First-principles data

Task: estimate the r²SCAN+U result for triclinic Li4CrW2SbO12 (#1).
Answer: Cr 3d orbital occupancy per atom 4.0, chromium 3d band centre (filled states only, valence band top at zero) -2.25 eV, W 5d orbital occupancy per atom 3.0, tungsten 5d band centre (filled states only, valence band top at zero) -5.25 eV, Sb 5s orbital occupancy per atom 0.6 and antimony 5s band centre (filled states only, valence band top at zero) -9.56 eV

Task: estimate the r²SCAN+rVV10 result for monoclinic Cs2CeThSe4 (#10).
Answer: Th 5f orbital occupancy per atom 0.5, occupied Th 5f band centre relative to E_F -3.41 eV, Se 4p orbital occupancy per atom 4.7 and occupied Se 4p band centre relative to E_F -3.91 eV

Task: estimate the DFT (r2SCAN) result for K3Zn(NO3)Cl4 (Pnma).
Answer: Cl 3p orbital occupancy per atom 5.7, chlorine 3p band centre (filled states only, valence band top at zero) -1.60 eV, O 2p orbital occupancy per atom 4.5 and oxygen 2p band centre (filled states only, valence band top at zero) -3.02 eV

Q: What does DFT (r2SCAN) give for tetragonal BaIr2GaGe (#129)?
A: The Ba 5p orbital occupancy per atom is 5.9, the occupied Ba 5p band centre relative to E_F is -13.08 eV, the Ir 5d orbital occupancy per atom is 8.2, the occupied Ir 5d band centre relative to E_F is -2.65 eV, the Ga 4s orbital occupancy per atom is 1.3 and the occupied Ga 4s band centre relative to E_F is -6.69 eV.

Q: What does DFT (r2SCAN) give for Ba6Rh2Pd (P-31m)?
A: The Ba 5p orbital occupancy per atom is 6.0, the occupied Ba 5p band centre relative to E_F is -13.90 eV, the Rh 4d orbital occupancy per atom is 9.1, the occupied Rh 4d band centre relative to E_F is -1.57 eV, the Pd 4d orbital occupancy per atom is 9.7 and the occupied Pd 4d band centre relative to E_F is -2.50 eV.

Task: estimate the DFT (r2SCAN) result for trigonal Ba3SnSb2O9 (#164).
Answer: Ba 5p orbital occupancy per atom 5.9, occupied Ba 5p band centre relative to E_F -13.67 eV, Sn 5s orbital occupancy per atom 0.7, occupied Sn 5s band centre relative to E_F -8.42 eV, Sn 5p orbital occupancy per atom 0.9 and occupied Sn 5p band centre relative to E_F -6.71 eV

Task: estimate the DFT (r2SCAN) result for monoclinic CsRu(SO4)2 (#12).
Answer: Cs 5p orbital occupancy per atom 6.0, cesium 5p band centre (filled states only, valence band top at zero) -7.50 eV, Ru 4d orbital occupancy per atom 6.2, ruthenium 4d band centre (filled states only, valence band top at zero) -2.30 eV, S 3p orbital occupancy per atom 1.2 and sulfur 3p band centre (filled states only, valence band top at zero) -8.25 eV

Q: What does DFT (r2SCAN) give for orthorhombic sodium iodate (NaIO3) (#62)?
A: The I 5p orbital occupancy per atom is 2.3, the iodine 5p band centre (filled states only, valence band top at zero) is -4.66 eV, the O 2p orbital occupancy per atom is 5.0 and the oxygen 2p band centre (filled states only, valence band top at zero) is -1.91 eV.

Task: estimate the DFT (r2SCAN) result for Pt2Cu5Ge (Pbam).
Answer: Pt 5d orbital occupancy per atom 9.1, occupied Pt 5d band centre relative to E_F -3.95 eV, Cu 3d orbital occupancy per atom 9.8, occupied Cu 3d band centre relative to E_F -3.02 eV, Ge 4s orbital occupancy per atom 1.5 and occupied Ge 4s band centre relative to E_F -9.77 eV

Q: What does DFT (r2SCAN) give for monoclinic Rh4InSb3 (#6)?
A: The Rh 4d orbital occupancy per atom is 8.5, the occupied Rh 4d band centre relative to E_F is -2.60 eV, the In 5s orbital occupancy per atom is 1.2, the occupied In 5s band centre relative to E_F is -5.78 eV, the In 5p orbital occupancy per atom is 2.0 and the occupied In 5p band centre relative to E_F is -3.20 eV.

Q: What does DFT (r2SCAN) give for tetragonal LaY2Cu (#123)?
A: The Cu 3d orbital occupancy per atom is 9.7 and the occupied Cu 3d band centre relative to E_F is -3.22 eV.

Q: What does r²SCAN+rVV10 give for monoclinic C8H5NO6 (#15)?
A: The N 2p orbital occupancy per atom is 1.8 and the nitrogen 2p band centre (filled states only, valence band top at zero) is -7.24 eV.